Computed values

We ran r2SCAN+rVV10 on cubic hafnium oxide (111) with a molybdenum(110) overlayer (remark: this method failed a lab check: work of separation) and found that its work of interfacial separation is 1.63 J m⁻². When calcium pyrovanadate (101) with a rubidium tetrafluoroaluminate (001) overlayer is calculated with r2SCAN+rVV10, the work of interfacial separation is 0.33 J m⁻², the smallest cross-interface atomic separation is 2.42 Å and the interface dipole is -1.79 eV. We ran r2SCAN+rVV10 on ScNiBi(110) with a cubic hafnium oxide (110) overlayer and found that its work of interfacial separation is 1.80 J m⁻², its smallest cross-interface atomic separation is 2.06 Å and its interface dipole is -1.52 eV. We ran r2SCAN+rVV10 on cubic hafnium oxide (111) with a NbBO$_4$(100) overlayer and found that its work of interfacial separation is 1.35 J m⁻², its smallest cross-interface atomic separation is 1.90 Å and its interface dipole is 1.05 eV.